Calculated properties

crystal	symmetry	case	theory	result	experiment
Mn3Si	P63/mmc	on the lattice of Mn3Ge	vdW-DF2	density of states within about 0.2 eV of the Fermi level 1.096 states/eV per atom; spin polarisation near the Fermi level 14.06 %; largest spin moment on one atom 1.623 μB	unstrained Mn3Si (D0_3, Fm-3m): ordered moment 0.19 μB (for Mn, 4.2 K, B/D sites)
BiInScO2	I4mm	-2.4% biaxial strain in the (001) plane	r2SCAN	density of states within about 0.2 eV of the Fermi level 0.175 states/eV per atom; energy relative to the unstrained cell 13.93 meV/atom; mean in-plane stress, positive in tension -5.356 GPa	-
ZrTe2	R-3m	-	HSE06+D3(BJ)	density of states within about 0.2 eV of the Fermi level 0.239 states/eV per atom	-
AlCuV2	P4/mmm	-	LDA	density of states within about 0.2 eV of the Fermi level 0.886 states/eV per atom; mean Fermi velocity 3.097 10⁵ m/s	-